DFT results

compound	case	functional	mean r(Re–O) [Å]	mean r(Re–C) [Å]	shortest H···H contact between neighboring molecules [Å]	minimum intermolecular O–H distance [Å]	minimum intermolecular O–C distance [Å]	minimum intermolecular Re–C distance [Å]
solid Re(C5HMe4)O3 (C5HMe4 has SMILES Cc1c(C)c(C)[cH-]c1C)	molecular crystal, space group P21/c	rev-vdW-DF2	1.758	2.408	2.20	2.50	3.17	3.85